Calculated properties

Compound & Symmetry & Case & Theory & Result \\
\hline
Ga2TeSe & P63mc & sheet, 2 layers & PBE+D3(BJ) & harmonic average of the effective mass of holes over crystal directions 0.208 m0 \\
Si3C2Ge & Pmm2 & neutral Si vacancy (site 2 of 4), 24-atom cell, from the pure elements & GGA-PBEsol & defect formation energy 0.7 eV \\
(001)-oriented Cu2Zn surface & Cmcm, No. 63 & 3.7 Å thick film & GGA-PBEsol & mean nearest-neighbour distance 2.493 angstrom; slab thickness d between the centres of the outermost atoms 1.923 angstrom; minimum nearest-neighbour distance 2.452 angstrom \\
Sb4S3Se3 & Pmn21, No. 31 & 2D form, 2L & LDA & harmonic average of the effective mass of holes over crystal directions 0.901 m0 \\